Within vdW-DF-cx, N at the O position in Nb$_{4}$SrLi$_{3}$O$_{12}$ (space group Im$\bar{3}$) (1 out of 24) (remark: doubtful: it includes the strain energy of another functional's geometry) is found to have a substitution energy of 3.08 eV.

Cu substituting for Sc in wolframite-type ScTaO4 (space group P2/c) (1 in 4) was studied in r2SCAN, where its substitution energy equals 9.28 eV.

Zr at the Sr position (site 1 of 2) in GaCuSr$_{2}$ (space group R3m) (1 out of 14) was studied in r2SCAN, where its substitution energy equals 1.04 eV.

Te substituting for Se in Pd5InSe (space group P4/mmm) (1 in 4) was studied in LDA (remark: doubtful: it includes the strain energy of another functional's geometry), where its substitution energy equals -0.08 eV.

Te at the Ti position (site 1 of 2) in Ti$_{3}$La$_{4}$O$_{12}$ (space group R$\bar{3}$) (1 out of 6) was studied in r2SCAN+D3(BJ)-ATM, where its substitution energy equals 8.96 eV.

I at the Te position (site 2 of 3) in Cd$_{3}$SeTe$_{2}$ (space group P$\bar{4}$m2) (1 out of 8) was studied in PBEsol, where its substitution energy equals 0.60 eV.

Br at the Se position (site 2 of 2) in Zn$_{4}$SSe$_{3}$ (space group I$\bar{4}$2m) (1 out of 12) was studied in LDA (remark: doubtful: it includes the strain energy of another functional's geometry), where its substitution energy equals 1.28 eV.

Within vdW-DF2, Ga at the Zn position (site 3 of 4) in Zn$_{4}$BeTe$_{5}$ (space group R3m) (1 out of 16) (remark: doubtful: it includes the strain energy of another functional's geometry) is found to have a substitution energy of 1.03 eV.

Within PET-OMAD-S (machine-learned potential), Na at the Ca position (next to 8 Ge and 4 Pt) in PtCa$_{2}$Ge$_{3}$ (space group P6/mmm) (1 out of 8) is found to have a substitution energy of 1.73 eV.

Ti at the Sb position in a sheet of Cu$_{2}$Sb$_{2}$S$_{5}$ (1 out of 8) was studied in N12 (remark: doubtful: it includes the strain energy of another functional's geometry), where its substitution energy equals -3.37 eV.

Within PBEsol, Pb at the In position (site 3 of 4) in In$_{9}$Y$_{2}$La (space group P4/mmm) (1 out of 18) is found to have a substitution energy of 0.26 eV.

Pb substituting for Sn in Ag2MnSnS4 (space group I-42m) (1 in 4) was studied in PBEsol, where its substitution energy equals 0.62 eV.

Within MS0, Sb at the Se position in PtHfS$_{2}$Se$_{2}$ (space group P$\bar{3}$m1) (1 out of 8) (remark: doubtful: it includes the strain energy of another functional's geometry) is found to have a substitution energy of 1.05 eV.

Te at the Se position (site 1 of 2) in Pb$_{8}$S$_{5}$Se$_{3}$ (space group P2/m) (1 out of 6) was studied in HSE06 (remark: doubtful: it includes the strain energy of another functional's geometry), where its substitution energy equals 0.54 eV.

Ru at the Pt position in In$_{2}$Pt (space group Fm$\bar{3}$m) (1 out of 8) was studied in PBEsol (remark: doubtful), where its substitution energy equals 1.82 eV.

Within PBEsol, Pb at the Bi position in BiZrY (space group I4/mmm) (1 out of 10) is found to have a substitution energy of 0.55 eV.

Within r2SCAN+rVV10, Br at the Te position (6-fold site) in Sn$_{2}$Sb$_{2}$STe$_{4}$ (space group P$\bar{3}$m1) (1 out of 16) is found to have a substitution energy of -0.18 eV.

Within HSE06, Sb at the Hg position (site 1 of 3) in Hg$_{3}$Cd$_{3}$MgS$_{7}$ (space group P1) (1 out of 6) is found to have a substitution energy of 2.00 eV.

Pd at the Cu position in Cu$_{2}$CaO$_{3}$ (space group Pmmn) (1 out of 16) was studied in WC (remark: doubtful: it includes the strain energy of another functional's geometry), where its substitution energy equals 0.43 eV.

Cl at the Te position (site 5 of 5) in Zn$_{8}$Se$_{3}$Te$_{5}$ (space group P3m1) (1 out of 15) was studied in HSE06 (remark: doubtful: it includes the strain energy of another functional's geometry), where its substitution energy equals 0.91 eV.

Al substituting for Mn in Heusler Co2MnGa (space group Fm-3m) (1 in 8) was studied in PBEsol, where its substitution energy equals -0.76 eV.

As at the N position in Lu$_{2}$C$_{3}$N$_{6}$ (space group R32) (1 out of 18) was studied in r2SCAN+rVV10, where its substitution energy equals 2.61 eV.

Within LDA, In substituting for Ga (site 1 of 2) in Cu11Ga3 (space group Pm) (1 in 6) (remark: doubtful: it includes the strain energy of another functional's geometry) is found to have a substitution energy of 0.63 eV.

Ge at the Al position (site 2 of 2) in Al$_{2}$ScB$_{3}$N$_{6}$ (space group Cm) (1 out of 6) was studied in HSE06, where its substitution energy equals 4.39 eV.

Zn substituting for Ni in Ni3Si (space group Pm-3m) (1 in 24) was studied in PBEsol, where its substitution energy equals 0.48 eV.

Sb at the As position (8-fold site) in WAs$_{2}$ (tungsten diarsenide) (space group C2/m) (1 out of 24) was studied in PBEsol, where its substitution energy equals 0.68 eV.

Within PBEsol, As at the P position in Nb$_{5}$B$_{2}$P (space group Fmmm) (1 out of 4) is found to have a substitution energy of 0.92 eV.

Within r2SCAN, Fe at the Mn position in In$_{2}$MnS$_{2}$Se$_{2}$ (space group Cm) (1 out of 4) (remark: doubtful: it includes the strain energy of another functional's geometry) is found to have a substitution energy of 1.25 eV.

Within r2SCAN, Fe at the Ni position in Ag$_{3}$NiCo$_{4}$ (space group Pmm2) (1 out of 4) is found to have a substitution energy of -0.34 eV.

Ni at the Pt position in SnPt$_{3}$Ca$_{2}$ (space group R$\bar{3}$m) (1 out of 12) was studied in r2SCAN+rVV10, where its substitution energy equals 1.17 eV.

Ca substituting for Te in α-TeO2 (space group P41212) (1 in 8) was studied in r2SCAN, where its substitution energy equals -3.82 eV.

Cd at the Ti position (7-fold site) in Ti$_{3}$B$_{4}$ (space group C2/m) (1 out of 15) was studied in HSE06, where its substitution energy equals 4.20 eV.